At the r2SCAN+D3(BJ)-ATM level, SrZnSi2O6 (space group R-3) shows a static dielectric constant of 9.

At the r2SCAN level, NaBeAs (space group P63/mmc) (-1% biaxial strain in the (10-10) plane) shows a static dielectric constant of 11.

At the r2SCAN level, hexalithium uranate (space group R3̄m) shows a static dielectric constant of 7.

According to PBEsol, ordered Sn₀.₅Si₂.₅N₄ (space group I4̄) (in the GeSi₅N₈ lattice) has a static dielectric constant of 11.

According to r2SCAN, Na₄UO₅ (space group I4/m) (+0.75% [001] uniaxial strain) has a static dielectric constant of 11.

At the PBEsol level, LiZrRhSi (space group F4̄3m) shows a static dielectric constant of 28.

At the PBEsol level, ordered NaInS₁.₅Te₀.₅ (space group C2) shows a static dielectric constant of 9.

At the PBEsol level, Mg₂TiS₄ (space group P3̄m1) shows a static dielectric constant of 12.

At the PBEsol level, Ga2AlPAs2 (space group Imm2) (-1% biaxial strain in the (010) plane) (remark: doubtful) shows a static dielectric constant of 13.

At the PBEsol level, LuSF (space group R3̄m) shows a static dielectric constant of 15.

According to PBEsol, Ba2BiTaO6 (space group C2/m) (+2% uniaxial strain along [100]) has a static dielectric constant of 82.

According to PBEsol, magnesium acetylide (space group I4/mmm) has a static dielectric constant of 19.

According to PBEsol, willemite-II silicon nitride (space group I4̄3d) has a static dielectric constant of 9. Experimentally, Si3N4 (amorphous) has a static permittivity of 7.5 (298 K).

At the r2SCAN level, C4H10Cl2N6O4Zn (space group P21/c) (at 4 GPa) shows a static dielectric constant of 6.

At the PBEsol level, MgZn₂Te₃ (space group I4̄m2) shows a static dielectric constant of 10.

According to PBEsol, lanthanum copper oxyselenide (space group P4/nmm) has a static dielectric constant of 20.